## amorphous Ga-Zn-O with Ga:Zn = 1:1, O atom (bonded to 2 Ga and 1 Zn; 3.35 Å from the defect) at interstitial H (charge +1; as a hydroxyl; nearest metals Ga at 2.4 Å, Zn at 2.7 Å, Ga at 2.8 Å, Zn at 2.8 Å and Ga at 3.4 Å)
r²SCAN results
remark: not checked against measurements; a learned potential made the glass; without the cell's charged background, about 0.2 eV higher per unit of positive charge; with the core hole its sign may differ
initial-state O 1s core-level binding energy shift relative to the O average in the defect-free film: 0.26 eV
O 1s BE shift (initial state only, same atom, defective minus pristine): 0.08 eV

## amorphous Ga-Zn-O with Ga:Zn = 2:1, O atom (bonded to 2 Ga and 1 Zn; 3.45 Å from the defect) at interstitial H (charge +1; as a hydroxyl; nearest metals Ga at 2.3 Å, Ga at 2.4 Å, Ga at 2.6 Å, Zn at 2.6 Å and Zn at 3.0 Å)
r²SCAN results
remark: not checked against measurements; a learned potential made the glass; without the cell's charged background, about 0.2 eV higher per unit of positive charge; with the core hole its sign may differ
initial-state O 1s core-level binding energy shift relative to the O average in the defect-free film: 0.29 eV
O 1s BE shift (initial state only, same atom, defective minus pristine): 0.12 eV